Simulation summary

* C (Fd-3m), -0.5% biaxial strain in the (001) plane: GW (G0W0@PBE) calculated electronic band gap 5.53 eV; vs observed: unstrained C (diamond, Fd-3m): band gap 5.6 eV
* TaMo2ReS8 (P3m1): PBE+D3(BJ) formation energy -0.90 eV/atom
* ZnSnO2 (P4/nmm), at 4 GPa: rev-vdW-DF2 volume per atom 16.1 Å³/atom
* GeSnAs2 (R3m): DFT-LDA (remark: doubtful: it includes the strain energy of another functional's geometry) formation energy 0.15 eV/atom